Simulation summary

F (CN = 3) next to Y in HfO2 (t = 2 nm) on a SiO2 IL (t_IL = 1.4 nm, dipole = +0.2 V) by HSE06 => binding energy (BE) 0.541 eV